First-principles data

PET-OMAD-S (machine-learned potential) run on Cd3In2 [P-3m1] finished: lowest optical phonon frequency at Γ (imaginary shown as negative) = 52.67 cm-1
DFT (PBE) run on Al2CS [R3m], +0.5% uniaxial strain along [1-100] finished: lowest optical phonon frequency at Γ (imaginary shown as negative) = 146.3 cm-1
DFT (PBE) run on ordered HgS0.5Se0.5 [P-4m2], +1% biaxial strain in the (001) plane finished: lowest optical phonon frequency at Γ (imaginary shown as negative) = 22.32 cm-1
GFN1-xTB (tight binding) run on InB6As7 [Fmm2] finished: lowest optical phonon frequency at Γ (imaginary shown as negative) = -237.0 cm-1